HfTiZn3 (Cmcm) | r²SCAN | nearest neighbours (Zn–Zn): 2.44 Å | nearest neighbours (Ti–Zn): 2.66 Å | nearest neighbours (Hf–Zn): 2.87 Å